{"compound": "a-InGaZnO4 at a low density of 5.24 g/cm³", "system": "Zn atom (neighbours O at 1.85, 1.90, 2.06 and 2.10 Å; nearest metal Zn at 2.93 Å), quenched structure 4, no defects", "method": "HSE06 ΔSCF on r2SCAN geometries", "remark": "not checked against measurements; a learned potential made the glass", "XPS chemical shift ΔE_b of the Zn 2p level relative to its mean in the defect-free film [eV]": -0.02}